DFT results

Compound, Symmetry, Case, Method, DOS within ~0.4 eV of EF [states/eV per atom]
Ti3Ta4VC4, P3m1, "Hf substituting for Ti (site 1 of 3), 1 in 12", HSE06 hybrid DFT, 0.420
cubic MgYCu2, Fm-3m, "Pd atom occupying a Cu lattice site, 12.5% Pd doping", WC, 0.639